Calculations on monoclinic PbGe3Se4 (Pm) (+3% biaxial strain in the (001) plane, other dimensions held) with DFT (LDA) yield a me* of 0.27 mₑ. With DFT (LDA), we obtain for Sb4Se3Te3 (Pmn21) (+1% biaxial strain in the (010) plane, other dimensions held) (remark: doubtful) a me* of 0.17 mₑ. With GLLB-SC, we obtain for orthorhombic HfGeSi2O8 (Imm2) (+2% biaxial strain in the (001) plane, other dimensions held) a me* of 0.41 mₑ. With DFT (PBE), we obtain for monoclinic Mg4As2BrCl (P2/m) (remark: doubtful) a me* of 0.29 mₑ. With DFT (r2SCAN), we obtain for rhombohedral C3Si2 (R3m) (+1.5% biaxial strain in the (0001) plane) a me* of 0.42 mₑ. With rVV10, we obtain for orthorhombic AlBN2 (Pmm2) a me* of 0.47 mₑ. With DFT (PBEsol), we obtain for tetragonal ordered Sn0.2Si0.8C (I-4m2) (-3% biaxial strain in the (100) plane) a me* of 0.37 mₑ. Calculations on orthorhombic GeSi2N4 (Imma) (+0.8% biaxial strain in the (001) plane) with DFT (PBEsol) yield a me* of 0.32 mₑ.